Simulation summary

We ran DD-RSH-CAM on the point defect Li(In) in ordered In0.5Al0.5P (P-4m2) and found that its nearest-neighbor Li-P distance (charge state 0) is 2.47 Å, its displacement of Li from the lattice site in charge state 0 is 0.01 Å, its nearest-neighbor Li-P distance (charge state -1) is 2.40 Å, its displacement of Li from the lattice site in charge state -1 is 0.07 Å, its nearest-neighbor Li-P distance (charge state -2) is 2.42 Å and its displacement of Li from the lattice site in charge state -2 is 0.02 Å.